Calculations on the reaction [C4H10O3P]* + Ru(tmm)(CO)3 → [C4H10O3P]Ru(tmm)(CO)2* + CO (Ru(tmm)(CO)3 = tricarbonyl(trimethylenemethane)ruthenium) at a full inhibitor layer of butylphosphonic acid (bound by BuPO3H2 + OH* → PC4H10O3* + H2O; 3.4 per nm²) on amorphous SiO₂ with 4.1 OH/nm² (1.45 nm² cell) with r2SCAN+rVV10 (remark: an unconfirmed saddle; one patch of a glass that a learned potential made; the slab has a lower form) yield a reacting Ru-O distance at the transition state of 2.78 Å and a reacting Ru-C distance at the transition state of 2.68 Å.